First-principles data

Zr5CoGa3 [P63/mcm] by PBE => average volume per atom 19 Å^3/atom